{"formula": "monoclinic BiAlPd₂V₄", "sg": "Cm, #8", "xc": "r²SCAN+rVV10", "density of states within about 0.2 eV of the Fermi level [states/eV per atom]": 0.848}
{"formula": "tetragonal Ni₆PtFe", "sg": "P4/mmm, #123", "case": "+1.5% uniaxial strain along [001], other dimensions held", "xc": "DFT (PBE)", "mean distance to the nearest neighbour [Å]": 2.519, "shortest distance from Fe to its first shell of neighbours [Å]": 2.508, "longest distance from Fe to its first shell of neighbours [Å]": 2.550}